Computed values

- MnCo₅Ga₄(111) slab in P4/mmm, tetragonal: r2SCAN meta-GGA surface energy per unit area 1.87 J/m²
- chrysoberyl (beryllium aluminium oxide): HSE06 hybrid DFT calculated smallest valence-to-conduction band separation at the same k-point 8.34 eV [observed: band gap 9.0 eV (chrysoberyl, single crystal)]
- AlTi₃N₄ in Pm3̄m, cubic, dilute-limit Cl incorporation: r2SCAN meta-GGA E_sol(Cl_N) 1.45 eV, E_sol(Cl_N) at the solubility limit 3.72 eV, Cl_N defect relaxation volume ΔV_rel 13.2 Å³
- Li₂Pd₃Pb₃(101̄0) slab in P6₃/mcm, hexagonal: RPA, on RPBE's structures hydrogen adsorption energy in the random phase approximation -0.28 eV, RPA adsorption energy of CO -0.48 eV, RPA adsorption energy of H relative to that of CO 0.20 eV
- Ni4GaGe in Cmcm: r2SCAN meta-GGA total magnetic moment per atom 0.00 μB/atom
- parkerite-type Rh₃Bi₂S₂: r²SCAN+rVV10 Wulff shape elongation 1.16, flatness of the Wulff construction 2.189, area fraction of the dominant facet family in the Wulff shape 47 %, weighted surface energy γ̄ (Wulff shape) 0.68 J/m², 5 nm particle formation energy -0.306 eV atom⁻¹, Wulff shape sphericity Ψ 0.81
- HfTi₂O in Cmmm, orthorhombic: r²SCAN+rVV10 cell volume per atom 14.4 Å^3/atom
- MgGa₅O₈ in F4̄3m, cubic: r2SCAN meta-GGA modulus of rigidity 69 GPa, Young modulus 183 GPa